Calculated properties

Calculations on the gas-phase dissociative electron attachment e⁻ + MoCl(NMe2) → Mo(NMe2)⁻ + Cl with B2GP-PLYP-D3(BJ)//ωB97X-D3(BJ) (remark: not checked against measurements; spin-contaminated) yield a thermochemical threshold energy at 0 K of 4.15 eV.

With RPA+rSE@PBEsol//r2SCAN+rVV10, we obtain for AlCl3 adsorbed on amorphous HfO2 with 6.7 F per nm² (coverage 0.84 per nm², intact) (remark: not checked against measurements; one small patch, and a learned potential made the glass; counts from the monomer, though the vapour can be largely dimers; the surface is metastable, as it has a lower form) an adsorption energy (negative if bound) of -2.22 eV.

With optB88-vdW//r2SCAN+rVV10, we obtain for HfI4 adsorbed on a full inhibitor layer of acetic acid (bound by AcOH → C2H3O2* + ½ H2; 7.4 per nm²) on clean (110) facet of W (lateral cell area: 1.48 nm²) (remark: not checked against measurements) a molecular adsorption energy (negative if bound) of -0.64 eV.

Calculations on one Sb adatom on free-standing monolayer 1H-MoS2 with three vacant S columns around one ring with HSE06+rVV10 on r2SCAN+rVV10 geometries (remark: not checked against measurements; leaving the opening costs more) yield a barrier to pass through the sheet from where it lands of 0.73 eV.

Calculations on bis(tert-butylimido)bis(dimethylamido)molybdenum adsorbed on a full inhibitor layer of (dimethylamino)trimethylsilane (bound by SiMe3(NMe2) + H* → SiC3H9* + C2H7N; 2.8 per nm²) on amorphous SiO2 with 4.1 OH/nm² (lateral cell area: 1.45 nm²) with transition-state theory on optB88-vdW//r2SCAN+rVV10 (remark: not checked against measurements; one patch of a glass that a learned potential made; the slab has a lower form; with estimated vibrations) yield a log10 of the rate constant of molecular desorption in s⁻¹ (150 °C) of 9.0, a log10 of the rate constant of molecular desorption in s⁻¹ (250 °C) of 11.1 and a log10 of the rate constant of molecular desorption in s⁻¹ (350 °C) of 12.5.

With r2SCAN + SOC, we obtain for Al2BaSi2 in Cmcm (relaxed using the r2SCAN functional, a the shortest axis and b the longest) a mean Fermi velocity of 5.77 ×10⁵ m/s.

Calculations on the reaction H(g) → H(surface) on H-terminated Si(111) (one H per top Si atom) with 3.5 H per nm² additionally adsorbed (lateral cell area of 1.15 nm²) with rev-vdW-DF2//r2SCAN+rVV10 (remark: r2SCAN+rVV10 missed its lab check on metals; a rebuilt layer, which a real surface needn't reach) yield a mean reaction energy (from zero up to this coverage) of -2.16 eV.

Calculations on the electron-induced loss of a singly charged hydrogen cation from gas-phase AlHF2 leaving neutral AlF2 and 2 free electrons with B2GP-PLYP-D3(BJ)//ωB97X-D3(BJ) (remark: not checked against measurements) yield a thermochemical threshold energy at 0 K of 17.14 eV.

With HISS, we obtain for Al at the In position (AlIn) in bixbyite indium sesquioxide in Ia-3 (indium site having 6 oxygen neighbours, mean distance 2.18 Å, excess of spin-up over spin-down worth 1 μB at charge +1 and 0 μB at charge 0, charge +1 relaxed to a metastable form) (remark: the host itself traps this carrier about as well; this method missed its lab check) a transition level above valence band (+1/0) of 0.81 eV and a transition level below conduction band (+1/0) of 2.74 eV.

With RPBE//rev-vdW-DF2, we obtain for the surface step [AlH(Me-amd)]_ads → [AlH]_ads + [Me-amd]_ads on the Ir(111) facet (Me-amd: N,N'-dimethylacetamidinate) (remark: a bond is so stretched that an adsorbate may be little more than its pieces) an activation barrier from the adsorbed reactant of 1.53 eV.

With HSE06, we obtain for interstitial O in a stack of amorphous SiO2 between W(110) electrodes with 1.8 more O per nm² (3.6 Å inside the electrode from interface 1, 8.8×10¹³ per cm²) (remark: one site in one model; not checked against measurements) a formation energy at the electrode's Fermi level (against O2 molecules) of 0.86 eV.

With r2SCAN, we obtain for Ge substituting for Al at the (110) antiphase boundary in rhodium aluminide in Pm-3m (1/2[1-11] translation, with the structure then moved off ideal parallel to the fault plane) (remark: not checked against measurements) a segregation energy (on the site nearest the fault plane, negative if bound) of -0.960 eV.

With transition-state theory on HSE06-D3(BJ)//r2SCAN+rVV10, we obtain for the reaction Ru(tmm)(CO)2* + H2 → RuH(CO)2(tmm·H)* (and then RuC6H8O2 leaves to the gas) on AlN(0001), with NH2 on three in four of the top Al atoms and NH3 on the rest, carrying the product of Ru(tmm)(CO)3 → Ru(tmm)(CO)2* + CO (1.00 nm² surface unit cell, gas-phase pressure of 10 Pa) (remark: not checked against measurements; the polar slab has an unscreened field; the precursor's own reaction is doubtful; the saddle may be that of another motion) a log10 of the rate constant of the reaction from the adsorbed state in s⁻¹ (250 °C) of 3.2.

With r2SCAN-D4//ωB97X-D3(BJ), we obtain for gaseous TiCl2(OH) (name: dichloro(hydroxo)titanium) (remark: not checked against measurements) a vertical ionization energy of 8.44 eV, an adiabatic ionization energy of 8.21 eV and a vertical electron affinity of 0.85 eV.

Calculations on an O atom (neighbours Zn at 1.85 Å (which has 3 O), Ga at 1.88 Å (4 O), In at 2.27 Å (6 O); 3.18 Å from the defect) at an O vacancy (charge +1; the missing O was bonded to 1 In, 1 Ga and 2 Zn; nearest metals In at 1.6 Å, Zn at 2.3 Å, Zn at 2.5 Å, Ga at 2.7 Å and Zn at 3.5 Å) in amorphous In-Ga-Zn oxide (In:Ga:Zn = 1:1:2) with r2SCAN (remark: not checked against measurements; a learned potential made the glass; this form is never the stable one in HSE06) yield an isotropic ¹⁷O hyperfine coupling of -16.5 MHz, a principal ¹⁷O hyperfine value (smallest in size) of -2.2 MHz, a principal ¹⁷O hyperfine value (middle in size) of -2.5 MHz and a principal ¹⁷O hyperfine value (largest in size) of -44.8 MHz.

Calculations on wurtzite-type GaN with zinc substituted on 25% and zirconium on 25% of the cation sites (no applied stress, one quasirandom Ga24Zn12Zr12N48 supercell, single-domain homogeneous reversal by way of the h-BN-type structure) with r2SCAN+rVV10 (remark: not checked against measurements) yield a switching barrier of 192.1 meV per formula unit, an energy of the reversed state relative to the start, with the dopants left in place of -2.3 meV per formula unit and a spontaneous polarization (half the charge switched along c) of 111.9 μC/cm².